DFT results

## ZrTiPd6 (P63/mmc)
rev-vdW-DF2 results
remark: doubtful: it includes the strain energy of another functional's geometry
enthalpy of mixing ΔH<sub>mix</sub> from the P63/mmc end members TiPd<sub>3</sub> and ZrPd<sub>3</sub>: 9.805 meV/atom